Simulation summary

Within DFT (r2SCAN), Rb3Sr2PtO6 (space group C2/m) is found to have a computed lowest direct bandgap of 0.17 eV and a computed energy gap including spin-orbit interaction of 0.18 eV.
Within hybrid DFT (HSE06), Cr3SCl7 (space group P3m1) is found to have a computed lowest direct bandgap of 3.33 eV.
2H-BaCoO3 (space group P63/mmc) was studied in hybrid DFT (HSE06), where its computed lowest direct bandgap equals 2.74 eV.
Within hybrid DFT (HSE06), Cs2Li3Br5 (space group C2/m) is found to have a computed lowest direct bandgap of 5.70 eV, a computed energy gap including spin-orbit interaction of 5.57 eV and a computed minimum direct band gap with spin-orbit coupling of 5.57 eV.
Ba5Sb2O2 (space group C2/m) was studied in hybrid DFT (HSE06), where its computed lowest direct bandgap equals 1.64 eV, its computed energy gap including spin-orbit interaction equals 1.53 eV and its computed minimum direct band gap with spin-orbit coupling equals 1.56 eV.
C12H8Cl2CoN4 (space group Fdd2) was studied in hybrid DFT (HSE06), where its computed lowest direct bandgap equals 3.50 eV.
Within r2SCAN+rVV10, C26H20O4 (space group P-1) is found to have a computed lowest direct bandgap of 4.12 eV.
SnIr2Se5 (space group P2/m) was studied in hybrid DFT (HSE06), where its computed lowest direct bandgap equals 1.41 eV, its computed energy gap including spin-orbit interaction equals 1.14 eV and its computed minimum direct band gap with spin-orbit coupling equals 1.42 eV.
Within hybrid DFT (HSE06), Na2NdSmS4 (space group P2/m) (remark: 4f levels left out) is found to have a computed lowest direct bandgap of 3.09 eV.
Within hybrid DFT (HSE06), Cs2AgP2O7 (space group Cc) is found to have a computed lowest direct bandgap of 2.14 eV.
Fr5AuO2Te (space group P4/mmm) was studied in hybrid DFT (HSE06), where its computed lowest direct bandgap equals 1.83 eV, its computed energy gap including spin-orbit interaction equals 1.75 eV and its computed minimum direct band gap with spin-orbit coupling equals 1.79 eV.
Within hybrid DFT (HSE06), C10H6Br2Cl4CuN2 (space group C2/c) is found to have a computed lowest direct bandgap of 3.03 eV.